Crystal  Symmetry  Functional  Crystal density [g/cm3]  Signed distance to the hull of all other phases (positive above) [meV/atom]  Cohesive energy [eV atom⁻¹]  Total DOS at the Fermi energy [per eV per atom]
RePt2Au2  P-3m1  r2SCAN  20.14  92  5.16  0.98